Computed values

Within r²SCAN+rVV10, KBaBiWO6 (space group F-43m) is found to have a vertical energy gap from the conduction band edge to the next band up of 0.39 eV, a minimum VB1–VB2 splitting over states near the VBM of 1.40 eV, a smallest principal effective mass of holes of 0.34 m₀, a largest principal effective mass of holes of 0.34 m₀, an energy separation between the VBM and the opposite-spin valence band edge of 0.00 eV and an energy separation between the highest and second-highest valence bands at the VBM k-point of 1.53 eV.

Within r2SCAN, Bi4RhGe5O18 (space group P1) is found to have a shear modulus of 35 GPa and a Young's modulus (Y) of 87 GPa.

The point defect Va_O^0 in Sr2Ru3O8 (space group C2/m) was studied in r2SCAN, where its total magnetic moment change ΔM upon vacancy formation equals 0.00 μB.

stannite Cu2BeSnS4 was studied in r2SCAN, where its ρ equals 4.34 g/cm3, its energy relative to the most stable decomposition products equals 26 meV per atom and its cohesion energy equals 3.93 eV/atom.